CCSD(T)//PBE0-D3(BJ) predicts that the gas-phase reaction Y(OiPr)3 → YH(OiPr)2 + Me2CO (remark: not checked against measurements) has a molar enthalpy of reaction, Δ_rH_m, at 298 K of 233.1 kJ/mol.
CCSD(T)//PBE0-D3(BJ) gives the gas-phase reaction CoHCl → Co + HCl (remark: not checked against measurements) a molar enthalpy of reaction, Δ_rH_m, at 298 K of 183.3 kJ/mol.
PW6B95-D3(BJ)//ωB97X-D3(BJ) gives the gas-phase reaction Ru(dmbd)(CO)2 + Si(NH2)(OSiH3)3 → RuH(NHSi(OSiH3)3)(dmbd)(CO)2 (second reactant: a molecular model of an amino group on oxide; surface modeled: silicon oxynitride; dmbd: 2,3-dimethylbutadiene) (remark: not checked against measurements) a H(products) − H(reactants) at 298 K of 19.6 kJ/mol.
r2SCAN-D4//PBE0-D3(BJ) predicts that the gas-phase reaction Al(dmap)Cl2 → AlHCl2 + CH3N(CH3)CH2C(CH3)O (dmap: 1-dimethylamino-2-propoxide) (remark: not checked against measurements) has a 298 K enthalpy of reaction of 318.1 kJ/mol.
PBE0-D3(BJ)//ωB97X-D3(BJ) predicts that the gas-phase protolysis MoO2Br2 + HCOOH → MoO2(HCOO)Br + HBr (remark: the same calculation in ωB97M-V missed its lab check on transition metals' reaction enthalpies) has a H(products) − H(reactants) at 298 K of 36.4 kJ/mol.
CCSD(T)//PBE0-D3(BJ) predicts that the gas-phase reaction Ir(cod)Cp → IrCp + cod (cod: 1,5-cyclooctadiene) (remark: not checked against measurements) has a 298 K enthalpy of reaction of 508.3 kJ/mol.
r2SCAN-D4//ωB97X-D3(BJ) predicts that the formation of MoHClI4 from MoI4 and HCl by gas-phase oxidative addition (remark: the same calculation in ωB97M-V missed its lab check on transition metals' reaction enthalpies) has a H(products) − H(reactants) at 298 K of 79.3 kJ/mol.
r2SCAN-D4//PBE0-D3(BJ) gives the gas-phase reaction GaMe2(OtBu) → GaMe2(OH) + Me2C=CH2 (remark: not checked against measurements) a molar enthalpy of reaction, Δ_rH_m, at 298 K of 58.8 kJ/mol.
optB88-vdW//PBE0-D3(BJ) gives the gas-phase reaction RhCp(CO)2 → Rh(CO)2 + Cp (remark: not checked against measurements) a 298 K enthalpy of reaction of 353.0 kJ/mol.
ωB97M(2)//PBE0-D3(BJ) gives the gas-phase reaction MoH2(EtCp)2 → MoH2(EtCp) + EtCp (remark: not checked against measurements; far from the other functionals; a ground state's spin is unsure) a 298 K enthalpy of reaction of 542.3 kJ/mol.
PW6B95-D3(BJ)//ωB97X-D3(BJ) predicts that the abstraction reaction SnCl2 + SiH3 → SnCl + SiH3Cl in the gas phase has a H(products) − H(reactants) at 298 K of -52.0 kJ/mol.
r2SCAN-D4//PBE0-D3(BJ) predicts that the gas-phase reaction SbMe3 + HF → SbMe2F + CH4 (remark: not checked against measurements) has a molar enthalpy of reaction, Δ_rH_m, at 298 K of -91.9 kJ/mol.
PBE0-D3(BJ)//ωB97X-D3(BJ) predicts that the gas-phase reaction WF6 + SiH3OSiOSiH3 → W(SiF(OSiH3)2)F5 (second reactant: a molecular model of a twofold Si, which is a silylene; surface modeled: silica) (remark: not checked against measurements) has a H(products) − H(reactants) at 298 K of -143.0 kJ/mol.
PBE0-D3(BJ)//ωB97X-D3(BJ) predicts that the formation of NiH2Cl2 from NiCl2 and H2 by gas-phase oxidative addition (remark: the same calculation in ωB97M-V missed its lab check on transition metals' reaction enthalpies; a species has a lower, rearranged form; a species is a high-lying quintet, not what would really form) has a H(products) − H(reactants) at 298 K of 366.6 kJ/mol.
PBE0-D3(BJ)//ωB97X-D3(BJ) predicts that the vapor-phase ligand metathesis of AlCl3 with AlI3 giving AlCl2I and AlClI2 (remark: not checked against measurements) has a H(products) − H(reactants) at 298 K of 2.3 kJ/mol.
optB88-vdW//PBE0-D3(BJ) gives the gas-phase reaction Zn(C2H5)Cl → ZnCl + C2H5 (remark: not checked against measurements) a 298 K enthalpy of reaction of 271.8 kJ/mol.
r2SCAN-D4//PBE0-D3(BJ) predicts that the gas-phase reaction PH2(tBu) + H2O → PH(tBu)(OH) + H2 (remark: not checked against measurements) has a molar enthalpy of reaction, Δ_rH_m, at 298 K of 4.7 kJ/mol.
ωB97M-V//PBE0-D3(BJ) gives the gas-phase reaction GeH3(nPr) → GeH4 + propene (remark: not checked against measurements) a molar enthalpy of reaction, Δ_rH_m, at 298 K of 98.7 kJ/mol, a Gibbs free energy of reaction at 298 K and 1 bar of 57 kJ/mol, a Gibbs free energy of reaction at 500 K and 1 bar of 27 kJ/mol and a Gibbs free energy of reaction at 700 K and 1 bar of -2 kJ/mol.
CCSD(T)//PBE0-D3(BJ) gives the gas-phase reaction SiMe3(NC4H8) + HF → SiMe2F(NC4H8) + CH4 (NC4H8: pyrrolidino) a molar enthalpy of reaction, Δ_rH_m, at 298 K of -162.0 kJ/mol.
RPBE//PBE0-D3(BJ) gives the gas-phase reaction SiH2(CH3)2 → C2H6 + SiH2 (remark: not checked against measurements) a 298 K enthalpy of reaction of 251.3 kJ/mol.
PBE0-D3(BJ) gives the gas-phase reaction As(OEt)3 + HF → AsF(OEt)2 + EtOH (remark: not checked against measurements) a molar enthalpy of reaction, Δ_rH_m, at 298 K of -28.0 kJ/mol and a ΔrS(298 K, 1 bar) of 32 J/(mol K).
ωB97M-V//PBE0-D3(BJ) in PySCF predicts that the gas-phase reaction SiH3CH3 → SiH2CH3 + H (remark: not checked against measurements) has a 298 K enthalpy of reaction of 390.8 kJ/mol.
PBE0-D3(BJ)//ωB97X-D3(BJ) predicts that the gas-phase reaction Si(CH3)3(OCH3) + SiH(NH2)3 → SiH(CH3)3 + Si(NH2)3(OCH3) (second reactant: a molecular model of a hydride on nitride; surface modeled: silicon nitride) (remark: not checked against measurements) has a H(products) − H(reactants) at 298 K of -14.4 kJ/mol.
PBE0-D3(BJ) gives the gas-phase reaction TaBr5 + H2S → TaBr4(SH) + HBr (remark: not checked against measurements) a molar enthalpy of reaction, Δ_rH_m, at 298 K of 21.5 kJ/mol and a ΔrS(298 K, 1 bar) of 3 J/(mol K).
CCSD(T)//PBE0-D3(BJ) gives the gas-phase reaction Zr(vinyl)Cl3 → ZrHCl3 + C2H2 (remark: not checked against measurements) a molar enthalpy of reaction, Δ_rH_m, at 298 K of 191.3 kJ/mol.
PW6B95-D3(BJ)//ωB97X-D3(BJ) gives the insertion reaction GeH4 + GeH2 → GeH3GeH3 in the gas phase a H(products) − H(reactants) at 298 K of -184.6 kJ/mol.
ωB97M-V//PBE0-D3(BJ) predicts that the gas-phase reaction Al(CH3CH(CH3)O)(CH3)2 → Al(CH3CHO)(CH3)2 + CH3 (remark: not checked against measurements) has a 298 K enthalpy of reaction of 356.4 kJ/mol.
r2SCAN-D4//PBE0-D3(BJ) gives the gas-phase reaction Sr(Me-amd)2 + H2O → Sr(OH)(Me-amd) + HMe-amd (Me-amd: N,N'-dimethylacetamidinato) (remark: not checked against measurements) a molar enthalpy of reaction, Δ_rH_m, at 298 K of 31.5 kJ/mol.
CCSD(T)//PBE0-D3(BJ) predicts that the gas-phase reaction CHCCHCHCCH → CHCCHCCCH + H has a 298 K enthalpy of reaction of 433.6 kJ/mol.
r2SCAN-D4//PBE0-D3(BJ) predicts that the gas-phase reaction Pb(NEt2)2 → Pb(NHEt)(NEt2) + C2H4 (remark: not checked against measurements) has a molar enthalpy of reaction, Δ_rH_m, at 298 K of 68.2 kJ/mol.
ωB97M-V//PBE0-D3(BJ) predicts that the gas-phase reaction MoCl4 + NH3 → MoCl3(NH2) + HCl (remark: not checked against measurements) has a molar enthalpy of reaction, Δ_rH_m, at 298 K of 42.1 kJ/mol, a Gibbs free energy of reaction at 298 K and 1 bar of 37 kJ/mol, a Gibbs free energy of reaction at 500 K and 1 bar of 33 kJ/mol and a Gibbs free energy of reaction at 700 K and 1 bar of 28 kJ/mol.
PBE0-D3(BJ)//ωB97X-D3(BJ) predicts that the gas-phase conversion of TaCl5 to Ta(SiH3)Cl4 via silylation by Si2H6 with release of SiH3Cl (remark: not checked against measurements) has a H(products) − H(reactants) at 298 K of 34.2 kJ/mol.